| formula | symmetry | case | functional | median free path (heat carriers) [nm] | median speed (heat carriers) [km/s] | median lifetime (heat carriers) [ps] |
|---|---|---|---|---|---|---|
| bismuth indium tantalum oxide (BiIn₂TaO₈) | No. 65 | at 600 K | r²SCAN | 11 | 2.9 | 3.7 |
| calcium tetraborate | No. 31 | at 600 K | r²SCAN | 2.9 | 3.2 | 1.1 |
| tungsten ditelluride | No. 160 | at 600 K | r2SCAN+rVV10 | 55 | 2.1 | 22 |
| gadolinium tin sulfide (Gd₂SnS₅) | No. 55 | at 600 K | r²SCAN | 10 | 2.3 | 4.4 |